Simulation summary

hydroxylated bixbyite In2O3(111), with 3.4 bridging OH per nm², surface In atom (bonded to 5 O; 1.5 Å below the adsorbate-free surface's top heavy atom) beside the adsorbed product of the step O-H* + GaMe3 → O-GaMe2* + CH4, coverage 0.56 per nm²
functional: r2SCAN on r2SCAN+rVV10 geometries
remark: the product may have lower forms
Bader effective charge of indium in the ground state: 1.88 e
Q$_{Bader}$ of In (final state, incl. core-hole charge): 2.28 e